We ran HSE06 hybrid DFT on PbTi₂O₅ [Pbam, No. 55] (temperature: 300) and found that its maximum directional lattice thermal conductivity κ_lat at T = 300 K (BTE with HSE06 force constants) is 2.70 W m-1 K-1, its average lattice thermal conductivity without isotope scattering at 300 K from the Boltzmann transport equation using HSE06 is 2.16 W m-1 K-1, its relative contribution of four-phonon processes to the scattering of heat-carrying modes at 300 K, from the Boltzmann transport equation with HSE06 is 15.4 %, its κ-weighted median phonon MFP (HSE06, BTE, 300 K) is 3.1 nm, its lattice contribution to the a-axis thermal conductivity at 300 K (HSE06 + BTE) is 1.76 W m-1 K-1 and its BTE-calculated LTC along the b axis at 300 K using HSE06 is 2.70 W m-1 K-1.
We ran HSE06 hybrid DFT on YTa₃O₆ [P6̄2m, No. 189] (temperature: 300) and found that its maximum directional lattice thermal conductivity κ_lat at T = 300 K (BTE with HSE06 force constants) is 49.82 W m-1 K-1, its average lattice thermal conductivity without isotope scattering at 300 K from the Boltzmann transport equation using HSE06 is 37.90 W m-1 K-1, its relative contribution of four-phonon processes to the scattering of heat-carrying modes at 300 K, from the Boltzmann transport equation with HSE06 is 3.7 %, its κ-weighted median phonon MFP (HSE06, BTE, 300 K) is 88.5 nm, its lattice contribution to the a-axis thermal conductivity at 300 K (HSE06 + BTE) is 49.82 W m-1 K-1 and its BTE-calculated LTC along the b axis at 300 K using HSE06 is 49.82 W m-1 K-1.